At the r2SCAN level, Ba3Rh2In4 [C2/m] shows a NN Rh–In separation of 2.64 angstrom, a NN Ba–Rh separation of 3.09 angstrom and a NN Ba–In separation of 3.53 angstrom.
At the r2SCAN level, SrCaAg [Pnma] shows a NN Ca–Ag separation of 3.16 angstrom and a NN Sr–Ag separation of 3.50 angstrom.
At the r2SCAN level, D03 Co$_{3}$Fe shows a NN Co–Co separation of 2.44 angstrom and a NN Fe–Co separation of 2.44 angstrom.
According to r²SCAN+rVV10, orthorhombic calcium hydride bromide (CaHBr) [#63] has a NN Ca–H separation of 2.30 angstrom and a NN Ca–Br separation of 3.01 angstrom.
According to r2SCAN, orthorhombic Au$_{3}$Bi$_{2}$Ga [#44] has a NN Au–Ga separation of 2.59 angstrom and a NN Au–Bi separation of 3.00 angstrom.
According to r²SCAN+rVV10, monoclinic Br$_{2}$Hg$_{2}$S$_{2}$Sn [#14] has a NN Hg–S separation of 2.36 angstrom and a NN Sn–Br separation of 2.82 angstrom.
At the r2SCAN level, CaMg2Cu2Sn2 [R-3m] shows a NN Cu–Sn separation of 2.62 angstrom, a NN Mg–Cu separation of 2.79 angstrom and a NN Ca–Sn separation of 3.29 angstrom.
At the r²SCAN+rVV10 level, monoclinic C$_{14}$H$_{18}$N$_{4}$ [#7] shows a NN H–N separation of 1.03 angstrom, a NN C–H separation of 1.08 angstrom, a NN C–N separation of 1.29 angstrom, a NN N–N separation of 1.37 angstrom and a NN C–C separation of 1.38 angstrom.
At the r2SCAN level, Na2YCdF8 [Pmmm] shows a NN Cd–F separation of 2.27 angstrom, a NN Y–F separation of 2.27 angstrom and a NN Na–F separation of 2.36 angstrom.
According to r2SCAN, tetragonal As$_{2}$IrRuSr [#119] has a NN Ir–As separation of 2.43 angstrom, a NN Ru–As separation of 2.43 angstrom and a NN Sr–As separation of 3.36 angstrom.
At the r²SCAN+U level, monoclinic CrF$_{4}$Ga [#15] shows a NN Cr–F separation of 1.90 angstrom and a NN Ga–F separation of 2.22 angstrom.
At the r2SCAN level, tetragonal Al$_{5}$LaSc$_{4}$ [#123] shows a NN Sc–Al separation of 2.91 angstrom and a NN La–Al separation of 3.29 angstrom.
According to r²SCAN+rVV10, C10H13Br2N [Fdd2] has a NN C–H separation of 1.08 angstrom, a NN C–N separation of 1.38 angstrom and a NN C–Br separation of 1.97 angstrom.
At the r2SCAN level, orthorhombic Fe$_{6}$Ga$_{6}$U [#71] shows a NN Fe–Fe separation of 2.49 angstrom, a NN Fe–Ga separation of 2.52 angstrom, a NN Ga–Ga separation of 2.61 angstrom and a NN U–Ga separation of 2.92 angstrom.
At the r2SCAN level, tetragonal BeGa$_{2}$La$_{2}$O$_{7}$ [#113] shows a NN Be–O separation of 1.67 angstrom, a NN Ga–O separation of 1.82 angstrom and a NN La–O separation of 2.41 angstrom.
According to r2SCAN, Fr(H2SeO3)(HSeO3) [P1] has a NN H–O separation of 1.01 angstrom, a NN Se–O separation of 1.65 angstrom and a NN Fr–O separation of 3.14 angstrom.